## potassium hafnium nitride KHf2N3 [P-3m1]
vdW-DF-cx results
V/N: 13.6 Å³ per atom

## TiNbAu [P4/nmm]
SevenNet-0 (machine-learned potential) results
arithmetic mean of the Voigt and Reuss shear moduli: 23.65 GPa
modulus of elasticity (Hill average): 67.42 GPa
stiffness matrix element C11: 165.4 GPa
stiffness matrix element C12: 140.9 GPa
stiffness matrix element C13: 137.3 GPa
stiffness matrix element C33: 206.0 GPa

## In4SbAsBi2 [I-4]
MACE-MPA-0 (machine-learned potential) results
remark: without LO-TO splitting
highest phonon wavenumber at q = 0 (without LO–TO splitting): 185 cm^-1

## Al3PAsSb [Cm]
HSE06 results
length of lattice vector a: 21.21 angstrom
unit-cell edge length b: 4.080 angstrom
lattice constant c: 7.084 angstrom
density ρ: 3.546 g/cm^3
average nearest-neighbor distance: 2.444 angstrom
∠(a, c) of the conventional cell: 109.4 degrees

## LiAu2ZnAl intermetallic [P3m1]
HSE06 results
ΔHf: -0.42 eV/atom

## MgCd3SSe3 [R3m]
DD-RSH-CAM results
calculated band gap: 2.34 eV

## Y2CuGa intermetallic [Fm-3m]
HSE06 results
K0: 70 GPa

## Sn2Se3Te [P3m1]
rev-vdW-DF2 results
lowest optical phonon frequency at Γ (imaginary shown as negative): 23.61 cm^-1

## calcium rhodium nickel germanide CaRhNiGe2 [I-4m2], on the lattice of CaRhNiSi2
HSE06 results
calculated band gap: 0.00 eV

## GeSi7C8 [P-4m2]
DD-RSH-CAM results
calculated direct gap Eg,dir: 2.479 eV

## NiAu7 intermetallic [Fm-3m]
LDA results
ΔHf: 0.05 eV/atom

## VNi2Zn intermetallic [P4/mmm]
HSE06 results
Debye temperature ΘD from the average sound velocity: 476.9 K

## LaTlOSe2 [Aem2]
SevenNet-0+D3(BJ) (machine-learned potential) results
ΔHf: -1.66 eV/atom

## NbAs (niobium monoarsenide) [P4/nmm], on the lattice of HfAs
WC results
electronic density of states near the Fermi level (within about 0.2 eV): 0.804 states/eV per atom
avg. Fermi velocity vF: 4.251 10⁵ m/s

## CoAsO4 [C2/m]
rVV10 results
remark: doubtful
mh* (harmonic average over directions): 3.708 m_0

## KNa4CuO2Se [P4/mmm], -3% uniaxial strain along [001]
MACE-MPA-0+D3(BJ) (machine-learned potential) results
V/N: 20.3 Å³ per atom

## potassium sodium mercury arsenide K2Na2HgAs2 [R-3m]
LDA results
V/N: 30.7 Å³ per atom

## InGa4N4Sb [Cm]
r²SCAN results
ΔHf: -0.18 eV/atom

## Zr3Mo intermetallic [Immm]
PBEsol results
remark: without LO-TO splitting
highest phonon wavenumber at q = 0 (without LO–TO splitting): 194 cm^-1

## AgPS [Pnma]
HSE06 results
calculated band gap: 0.95 eV

## sodium aluminum selenide NaAlSe2 [C2], +2.4% uniaxial strain along [010]
r²SCAN results
remark: without LO-TO splitting
highest phonon wavenumber at q = 0 (without LO–TO splitting): 444 cm^-1

## tungsten molybdenum carbide WMo3C4 [P-6m2]
PET-OMAD-S (machine-learned potential) results
lowest optical phonon frequency at Γ (imaginary shown as negative): 186.3 cm^-1

## TiZrCGe [P-6m2]
PBEsol results
lowest optical phonon frequency at Γ (imaginary shown as negative): 89.03 cm^-1
basal-plane resistivity due to electron-phonon scattering at 300 K: 18.98 μΩ·cm
phonon-limited resistivity along the c axis at 300 K: 43.67 μΩ·cm
e-ph coupling constant: 0.309
average distance an electron travels between collisions at 300 K: 7.713 nm

## HfZrMoCo [P4mm]
MACE-MPA-0 (machine-learned potential) results
ΔHf: -0.20 eV/atom